DFT results

Calculations on Y2SbO2 (I4/mmm, #139) with r2SCAN yield a ρ_0λ along c of 5600 10⁻¹⁶ Ω m². With r2SCAN, we obtain for PdIrGe (P6_3mc, #186) a ρ_0λ along c of 21.10 10⁻¹⁶ Ω m². With r2SCAN, we obtain for Sr2Ir2GaSn (P4mm, #99) a ρ_0λ along c of 28.53 10⁻¹⁶ Ω m². With PBEsol, we obtain for LaScSe2 (R3m, #160) a ρ_0λ along c of 40.91 10⁻¹⁶ Ω m², a ν_H of 0.268, a v_L (polycrystal) of 4.781 km/s, an aggregate shear-wave velocity V_S of 2.690 km/s and a θ_D^el of 311.5 K.